First-principles data

G0W0@r2SCAN + r2SCAN relaxation energies gives a Cr substitutional on Ti in rutile titania (remark: less sure for a partly filled d or f shell; the host's gap is unsure; not converged with the cell's size; not checked against measurements) a (1+/2+) charge transition level above the VBM of 0.58 eV.
DD-RSH-CAM gives Ge on Cd's site in zinc-blende CdS (space group F-43m) a (0/2+) charge transition level above the VBM of 1.98 eV and a (0/2+) charge transition level below the CBM of 0.70 eV.
HSE06 predicts that a C substitutional on Al in normal spinel magnesium aluminum oxide (remark: the host's gap may be too narrow; this method missed its lab check) has a (0/1+) charge transition level above the VBM of 4.31 eV, a (0/1+) charge transition level below the CBM of 2.87 eV, a (1−/0) charge transition level above the VBM of 4.98 eV and a (1−/0) charge transition level below the CBM of 2.20 eV.
dielectric-dependent range-separated hybrid r2SCAN predicts that an adatom of Au on free-standing monolayer 1T-SnSe2 (remark: such values missed their lab check) has a (0/1+) charge transition level above the VBM of 1.48 eV, a (0/1+) charge transition level below the CBM of 0.88 eV and a vacuum-referenced (+1/0) charge transition level of -5.57 eV.
HSE06 on r2SCAN geometries predicts that rhodium interstitial in hydrogenated SiCN glass, 39 at.% hydrogen (averaged over the lowest-energy site in each cell) (remark: not checked against measurements; the glass is a bond-switching model) has a (1+/2+) charge transition level above the VBM of 0.04 eV, a (0/1+) charge transition level above the VBM of 2.28 eV and a (1−/0) charge transition level above the VBM of 2.46 eV.
DD-RSH-CAM + a hydrogenic model with r2SCAN's band mass gives a Sb substitutional on Si in GeSi3 (space group P-4m2) (ordered alloy, Wyckoff position 2g with 2 Si and 2 Ge neighbors at an average distance of 2.38 Å) (remark: this method missed its lab check) a (0/1+) charge transition level above the VBM of 0.87 eV and a (0/1+) charge transition level below the CBM of 0.03 eV.
dielectric-dependent range-separated hybrid r2SCAN predicts that W_Hf defect in a free-standing 1T-HfS2 monolayer (remark: such values missed their lab check) has a (1+/2+) charge transition level above the VBM of 0.66 eV, a (1+/2+) charge transition level below the CBM of 2.40 eV, a vacuum-referenced (+2/+1) charge transition level of -6.84 eV, a (0/1+) charge transition level above the VBM of 1.19 eV, a (0/1+) charge transition level below the CBM of 1.87 eV and a vacuum-referenced (+1/0) charge transition level of -6.31 eV.
HSE06 gives As on B's site next to interstitial H in cubic BAs (space group F-43m) (in its lowest form at each charge) (remark: not checked against measurements) a (0/1+) charge transition level above the VBM of 1.56 eV, a dε(+1/0)/dP, referenced to the VBM of -4 meV/GPa and a pressure coefficient of the (+1/0) transition level relative to the conduction band, as depth below the CBM of -3 meV/GPa.
dielectric-dependent range-separated hybrid r2SCAN predicts that C_P in free-standing monolayer phosphorene (remark: depends on the cell's size; such values missed their lab check) has a (0/1+) charge transition level above the VBM of 0.10 eV, a (0/1+) charge transition level below the CBM of 2.05 eV and a vacuum-referenced (+1/0) charge transition level of -5.65 eV.
r2SCAN+rVV10 with spin–orbit coupling predicts that 1T-ZrSe2 (monolayer, free-standing), defect: Al adatom (remark: such values missed their lab check) has a (1+/2+) charge transition level above the VBM of 0.07 eV, a (1+/2+) charge transition level below the CBM of 0.62 eV and a vacuum-referenced (+2/+1) charge transition level of -5.76 eV.
DD-r2SCAN gives a Ni substitutional on Si in 3C-silicon carbide (space group F-43m) (total spin moment of 1 μB in the +1 charge state and 2 μB in the 0 charge state) a (0/1+) charge transition level above the VBM of 0.61 eV and a (0/1+) charge transition level below the CBM of 1.99 eV.
r2SCAN gives a Pt substitutional on Mg in magnesia (space group Fm-3m) (ground-state configuration in each charge state) (remark: not checked against measurements) a (1+/2+) charge transition level above the VBM of 1.98 eV, a dε(+2/+1)/dP, referenced to the VBM of 1 meV/GPa and a pressure coefficient of the (+2/+1) transition level relative to the conduction band, as depth below the CBM of 61 meV/GPa.
HSE06 gives a Re substitutional on Hf in ferroelectric orthorhombic hafnium dioxide (remark: spin-orbit coupling matters here, and is left out; less sure for a partly filled d or f shell; a charge may not be stable; the host's gap may be too narrow) a (2−/1−) charge transition level above the VBM of 4.92 eV, a (2−/1−) charge transition level below the CBM of 1.16 eV, a (3−/2−) charge transition level above the VBM of 4.98 eV and a (3−/2−) charge transition level below the CBM of 1.10 eV.
dielectric-dependent range-separated hybrid r2SCAN gives single W vacancy in a freestanding 2H-WS2 monolayer (remark: such values missed their lab check) a (2−/1−) charge transition level above the VBM of 2.61 eV, a (2−/1−) charge transition level below the CBM of 0.32 eV and a vacuum-referenced (-1/-2) charge transition level of -3.82 eV.
HISS gives B on Si's site next to a vacancy of Si in diamond cubic Si (space group Fd-3m) (net spin 1 μB at charge 0 and 2 μB at charge -1) (remark: the spin is unsure; this method missed its lab check) a (1−/0) charge transition level above the VBM of 0.91 eV and a (1−/0) charge transition level below the CBM of 0.51 eV.
r2SCAN gives a substitutional nitrogen impurity (N_O) in amorphous Ga2O3 (at an O site with original Ga–O bond lengths of 1.83, 1.91 and 1.92 Å) (remark: a learned potential made the glass; not checked against measurements, and a related check on crystals missed; one site in one model) a (1−/1+) charge transition level above the VBM of 0.78 eV.